Computed values

- 4H-SiC (space group P63mc), N on C's site next to O on C's site, in its lowest form at each charge: HSE06 (remark: not checked against measurements) lowest principal value of the elastic dipole (positive if it expands the crystal) (charge -1, Fermi level at the valence band top) -3.1 eV, middle principal value of the elastic dipole (positive if it expands the crystal) (charge -1, Fermi level at the valence band top) 6.9 eV, highest principal value of the elastic dipole (positive if it expands the crystal) (charge -1, Fermi level at the valence band top) 17.0 eV
- reaction Al(acac)Cl* → AlCl* + acac* on Al-terminated θ-CuAl2(001), acac: acetylacetonate: r2SCAN+rVV10//rev-vdW-DF2 (remark: the same calculation in rev-vdW-DF2 missed its lab check; the surface itself rearranges; DFT didn't follow the whole path) activation barrier from the adsorbed reactant 0.85 eV